First-principles data

ordered InAs$_{0.25}$P$_{0.75}$ [P$\bar{4}$3m, no. 215], Br dopant on a P site (Br$_{P}$), alloy with ordered site occupancies | r²SCAN+rVV10 | Bader charge of the Br atom in charge state +2 -0.60 e
α-quartz germanium(IV) oxide, Br dopant on an O site (Br$_{O}$) | r2SCAN (remark: this charge state isn't settled) | Bader charge of the Br atom in charge state +3 0.45 e | Bader charge of the Br atom in charge state +1 -0.42 e | Bader charge of the Br atom in charge state -1 -0.40 e